| Formula | Space group | System | Method | Remark | Result |
|---|---|---|---|---|---|
| PtSi(101) surface | Pnma | outer planes as cut: Pt/Pt/Si/Si at depths of 0.0/0.1/0.2/0.9 Å, axes: 5.7 × 3.6 × 6.0 Å | optB88-vdW//rev-vdW-DF2 | not checked against measurements | surface energy 1.32 J/m² |
| the gas-phase ion-pair formation e⁻ + ZrCl2(NEtMe) → ZrCl2⁻ + NEtMe⁺ (rearranged) + e⁻ | - | - | ωB97M-V//ωB97X-D3(BJ) | not checked against measurements | thermochemical threshold energy at 0 K 7.71 eV |
| a free-standing (-101) film of 8 cation layers cut from monoclinic (P21/c) ZrO2 | - | with 5 H2O taken up on each face per 35 Å² cell | r2SCAN on r2SCAN+rVV10 geometries | not checked against measurements | energy relative to the bulk monoclinic (P21/c) phase and free H2O at 0 K -231.3 meV per cation |
| Fe | Im-3m | H_i migration, FM spin configuration | PBEsol on rescaled RPBE geometries | the same calculation in RPBE missed its lab check on activation energies | migration barrier for diffusion in three dimensions (without zero-point energy) 0.09 eV; migration barrier for diffusion in three dimensions (with zero-point energy from RPBE) 0.04 eV |
| M-phase (P21/c) HfO2 (-101) film with 8 layers of metal ions and vacuum on both sides | - | each surface carrying 3 added H2O per 35 Å² | PBEsol on r2SCAN+rVV10 geometries | not checked against measurements; sensitive to the arrangement of H | magnitude of the difference between its faces' vacuum levels 0.07 eV |
| gaseous MoCl4(OMe)⁺ | - | singlet, cation of: tetrachloro(methoxo)molybdenum | ωB97X-D3(BJ) | - | zero-point energy 1.329 eV |
| NaHg2 | P6/mmm | at the r2SCAN equilibrium geometry | HSE06 hybrid DFT | the lattice has imaginary phonons at 295 K in one or more functionals | product ρλ of resistivity and mean free path (constant mean free path, along a) 15.0 ×10⁻¹⁶ Ω m²; product ρλ of resistivity and mean free path (constant mean free path, along c) 10.2 ×10⁻¹⁶ Ω m²; product ρλ of resistivity and mean free path (constant mean free path, from the conductivity's mean over directions) 13.0 ×10⁻¹⁶ Ω m² |
| Si0.5Ge0.5(100)-(2×1), with one H on each dimer atom | - | C atom (in C12H15Ru; bonded to H and 2 C; one of 3 alike) of reacted (benzene)(1,3-cyclohexadiene)ruthenium (turned into C12H15Ru (with H from the slab, on Si)), coverage 0.82 per nm² | PBEsol ΔSCF on r2SCAN+rVV10 geometries | its lab check passed, but had no case like this; one random arrangement of the alloy; other products may be lower; less sure, as electrons probably drifted into a level that the hole pulls down | core-level C 1s binding energy (from the vacuum level of the adsorbate-free surface, calibrated to one measured line) 289.43 eV |
| amorphous In-Ga-Zn-O (In:Ga:Zn = 5:1:6) | - | H atom (of a hydroxyl; nearest O at 0.979 and 2.02 Å; its O has In at 2.10 Å (which has 4 O), In at 2.26 Å (6 O)) at interstitial H (charge +1; as a hydroxyl; nearest metals Zn at 2.5 Å, Zn at 2.6 Å, In at 2.6 Å, In at 2.6 Å and In at 2.8 Å) | LAK on r2SCAN geometries | such values missed their lab check, which had only other elements; a learned potential made the glass | quadrupole coupling C_Q of ²H 0.256 MHz; field-gradient asymmetry η 0.05 |
| pristine Ru(0001) | - | reaction HfCl4 → HfCl3* + Cl* at a full inhibitor layer of butylphosphonic acid (bound by BuPO3H2 → PC4H10O3* + ½ H2; 5.7 per nm²), surface cell area 1.57 nm² | r2SCAN+rVV10 | not checked against measurements; includes a rearrangement of the surface; the inhibitors move aside, over an unknown barrier; the reference layer relaxed to a lower form | reaction energy (from the separated reactants to the adsorbed products) -0.21 eV |
| amorphous InGaZnO4 (cooled at 3 K/ps) | - | Zn atom (bonded to 4 O at 1.92 to 2.04 Å), defect-free, quenched sample 3 | r2SCAN meta-GGA | such values missed their lab check; a learned potential made the glass | quadrupole coupling C_Q of ⁶⁷Zn -23.7 MHz; field-gradient asymmetry η 0.84 |
| NiAl | Pm-3m | free-standing 3.04 nm thick (110) film, 15 atomic layers, 300 K, current along [001], by projection on atomic spheres | r2SCAN meta-GGA | - | share of the ballistic conductance (layer 1 from the top, Al/Ni) 8.2 %; share of the ballistic conductance (layer 2 from the top, Al/Ni) 6.8 %; share of the ballistic conductance (layer 3 from the top, Al/Ni) 6.8 %; share of the ballistic conductance (layer 4 from the top, Al/Ni) 6.4 %; share of the ballistic conductance (layer 5 from the top, Al/Ni) 6.0 %; share of the ballistic conductance (layer 6 from the top, Al/Ni) 6.2 % |